[PET-OMAD-S+D3(BJ) (machine-learned potential)] BrHgPSr (Pmm2), under uniaxial strain of +2% in the [001] direction: V/N = 27.3 A^3/atom
[SevenNet-l3i5 (machine-learned potential)] CaCdSi2O6 (C2/c): V/N = 12.7 A^3/atom
[MACE-MPA-0 (machine-learned potential)] BiO6Sc2Ti (R3): lowest optical-branch frequency at the BZ center (negative for an imaginary mode) = 66.08 cm-1
[DFT (LDA)] GeSi3W2 (Pm), under uniaxial strain of +3% in the [001] direction: near-Fermi-level density of states (DOS, window half-width ≈ 0.4 eV) = 0.171 states/eV per atom